DFT results

BiBrO₂Sr (space group Cmcm) was studied in r2SCAN shifted to the HSE06 gap + spin-orbit coupling, where its refractive index at 589 nm (along a) equals 2.13, its refractive index at 589 nm (along b) equals 2.02 and its refractive index at 589 nm (along c) equals 2.17.